Within RPBE, MoSi$_{2}$ (C11b), (118)[1$\bar{1}$0] symmetric tilt grain boundary (remark: not checked against measurements) is found to have a grain boundary energy of 1.970 J/m². Within PBEsol, the Σ3 (55-1)/(117)[1-10] asymmetric tilt grain boundary in diamond-cubic Si (remark: not checked against measurements; may depend on the cell's size) is found to have a grain boundary energy of 0.427 J/m². Within r2SCAN, the Σ37 (743)[-111] symmetric tilt grain boundary in CsCl-type NiAl (remark: not checked against measurements; a lower structure may exist; may depend on the cell's size) is found to have a grain boundary energy of 0.972 J/m² and an excess volume per area of 0.16 Å. the Σ5 (210)[001] symmetric tilt grain boundary in bcc W was studied in PBEsol (remark: the same calculation in r2SCAN missed its lab check), where its grain boundary energy equals 2.702 J/m². Within r2SCAN, the Σ57 (558)[1-10] symmetric tilt grain boundary in bcc Mo (remark: this method missed its lab check) is found to have a grain boundary energy of 1.751 J/m² and an excess volume per area of 0.15 Å. Within RPBE, the (33-67)[1-100] symmetric tilt grain boundary in hcp Ru (remark: the same calculation in r2SCAN missed its lab check) is found to have a grain boundary energy of 1.677 J/m². Within r2SCAN, the Σ43 (761)[-111] symmetric tilt grain boundary in fcc Al (remark: this method missed its lab check) is found to have a grain boundary energy of 0.514 J/m² and an excess volume per area of 0.32 Å. Within RPBE, the Σ57 (227)[1-10] symmetric tilt grain boundary in fcc Cu (remark: the same calculation in r2SCAN missed its lab check; a lower structure may exist) is found to have a grain boundary energy of 0.522 J/m². the (31$\bar{4}$1) twin boundary in hcp Zr was studied in PBEsol (remark: the same calculation in r2SCAN missed its lab check; a lower structure may exist; may depend on the cell's size; the boundary is a wide layer), where its grain boundary energy equals 0.499 J/m². the asymmetric 33.6° grain boundary (-2 -13 5)/(-3 -3 2) (Σ33) in CsCl-type RuAl was studied in r2SCAN (remark: not checked against measurements), where its grain boundary energy equals 1.67 J/m². Within RPBE, the Σ37 (750)[001] symmetric tilt grain boundary in bcc Nb (remark: the same calculation in r2SCAN missed its lab check) is found to have a grain boundary energy of 0.787 J/m². the Σ5 (310)[001] symmetric tilt grain boundary in bcc Fe was studied in PBEsol (remark: the same calculation in r2SCAN missed its lab check), where its grain boundary energy equals 1.874 J/m². Within r2SCAN, the asymmetric Σ3 [1$\bar{1}$0] tilt grain boundary with (55$\bar{7}$)/($\bar{1}$$\bar{1}$3) boundary planes in fcc Ir (remark: this method missed its lab check) is found to have a grain boundary energy of 1.4 J/m² and an excess volume per area of 0.23 Å. the Σ5 (210)[001] symmetric tilt grain boundary in fluorite NiSi2 was studied in PBEsol (remark: not checked against measurements; a lower structure may exist), where its grain boundary energy equals 0.893 J/m². the asymmetric 29° grain boundary (3 -1 0)/(-1 1 0) in δ-Ni2Si was studied in PBEsol (remark: not checked against measurements; may depend on the cell's size), where its grain boundary energy equals 1.02 J/m². Σ3 [1$\bar{1}$0] asymmetric tilt grain boundary with (33$\bar{1}$)/(1 1 13) boundary planes in fcc Rh was studied in PBEsol (remark: the same calculation in r2SCAN missed its lab check), where its grain boundary energy equals 1.207 J/m².